First-principles data

Sn0.8Hf0.15In0.05O1.975 glass
functional: r²SCAN+rVV10
remark: a learned potential made the glass; this method failed its lab check; its conductivities tend to be low
κ_AF at 600 K: 0.953 W/mK

Hf0.39Zr0.36La0.25OxNy glass (N/(N+O) = 0.4)
functional: r²SCAN+rVV10
remark: a learned potential made the glass; this method failed its lab check; its conductivities tend to be low
κ_AF at 100 K: 0.400 W/mK
κ_AF at 150 K: 0.543 W/mK
κ_AF at 200 K: 0.648 W/mK
κ_AF at 250 K: 0.723 W/mK
κ_AF at 400 K: 0.839 W/mK
κ_AF at 500 K: 0.875 W/mK

Hf0.41La0.37Sc0.22O1.705 glass
functional: r²SCAN+rVV10
remark: a learned potential made the glass; this method failed its lab check; its conductivities tend to be low
κ_AF at 600 K: 0.883 W/mK

Ge35Sb8Se57 glass
functional: r²SCAN+rVV10
remark: a learned potential made the glass; this method failed its lab check; its conductivities tend to be low
κ_AF at 100 K: 0.151 W/mK
κ_AF at 150 K: 0.161 W/mK
κ_AF at 200 K: 0.166 W/mK
κ_AF at 250 K: 0.168 W/mK
κ_AF at 400 K: 0.170 W/mK
κ_AF at 500 K: 0.171 W/mK

Si0.87Ge0.13O2 glass
functional: r²SCAN+rVV10
remark: a learned potential made the glass; the cells have voids; this method failed its lab check; its conductivities tend to be low
κ_AF at 100 K: 0.450 W/mK
κ_AF at 150 K: 0.611 W/mK
κ_AF at 200 K: 0.719 W/mK
κ_AF at 250 K: 0.796 W/mK
κ_AF at 400 K: 0.933 W/mK
κ_AF at 500 K: 0.983 W/mK

Si-H-C glass (30 at.% H and 10 at.% C, balance Si, ρ = 1.992 g/cm³)
functional: r²SCAN+rVV10
remark: a learned potential made the glass; the alloy has partly unmixed; this method failed its lab check; its conductivities tend to be low
κ_AF at 100 K: 0.342 W/mK
κ_AF at 150 K: 0.440 W/mK
κ_AF at 200 K: 0.495 W/mK
κ_AF at 250 K: 0.527 W/mK
κ_AF at 400 K: 0.570 W/mK
κ_AF at 500 K: 0.582 W/mK

amorphous Hf76Y18La6 oxynitride with 24% N
functional: r²SCAN+rVV10
remark: a learned potential made the glass; this method failed its lab check; its conductivities tend to be low
κ_AF at 600 K: 0.917 W/mK

Ti0.66Hf0.19Y0.15O1.925 glass
functional: r²SCAN+rVV10
remark: a learned potential made the glass; this method failed its lab check; its conductivities tend to be low
κ_AF at 100 K: 0.455 W/mK
κ_AF at 150 K: 0.670 W/mK
κ_AF at 200 K: 0.829 W/mK
κ_AF at 250 K: 0.944 W/mK
κ_AF at 400 K: 1.13 W/mK
κ_AF at 500 K: 1.19 W/mK

Si0.88C0.07H0.05 glass (ρ = 2.243 g/cm³)
functional: r²SCAN+rVV10
remark: a learned potential made the glass; this method failed its lab check; its conductivities tend to be low
κ_AF at 100 K: 0.433 W/mK
κ_AF at 150 K: 0.571 W/mK
κ_AF at 200 K: 0.649 W/mK
κ_AF at 250 K: 0.696 W/mK
κ_AF at 400 K: 0.756 W/mK
κ_AF at 500 K: 0.772 W/mK

Hf0.32Te0.68O2 glass
functional: r²SCAN+rVV10
remark: a learned potential made the glass; this method failed its lab check; its conductivities tend to be low
κ_AF at 600 K: 0.589 W/mK

Si0.71Na0.19Al0.1O1.665 glass
functional: r²SCAN+rVV10
remark: a learned potential made the glass; the cells have voids; this method failed its lab check; its conductivities tend to be low
κ_AF at 600 K: 0.990 W/mK

Al0.55Si0.45OxNy glass (N/(N+O) = 0.29)
functional: r²SCAN+rVV10
remark: a learned potential made the glass; this method failed its lab check; its conductivities tend to be low
κ_AF at 600 K: 1.57 W/mK